Computed values

| Compound | Space group | Case | Theory | Share of κ_lat due to interband phonon tunnelling at room temperature (r2SCAN, Boltzmann equation, mass substitution on one element) [%] | Four-phonon scattering fraction for heat-carrying modes at room temperature from the Boltzmann transport equation with r2SCAN and an altered atomic mass for one element [%] | κ-weighted median phonon MFP at room temperature with mass substitution on one element (Boltzmann transport, r2SCAN meta-GGA) [nm] | κ_L along a at room temperature (BTE, r2SCAN, one element's mass modified) [W/mK] | b-axis lattice thermal conductivity at room temperature (BTE, r2SCAN) with the atomic mass of one element changed [W/mK] | r²SCAN Boltzmann transport lattice thermal conductivity κ_lat along c at room temperature with an artificial mass for one element [W/mK] |
|---|---|---|---|---|---|---|---|---|---|
| Ca₂ScSbO₆ | No. 14 | temperature: 300, mass of: Ca, mass: 87.6 | Boltzmann equation in r2SCAN, with Ca's mass set to 87.6 | 7.60 | 7.9 | 66.7 | 5.43 | 5.47 | 5.79 |
| chalcopyrite CuGaTe2 | I-42d | temperature: 300, mass of: Cu, mass: 107.9 | Boltzmann equation in r2SCAN+rVV10, with Cu's mass set to 107.9 | 1.33 | 12.6 | 249.1 | 7.79 | 7.79 | 7.97 |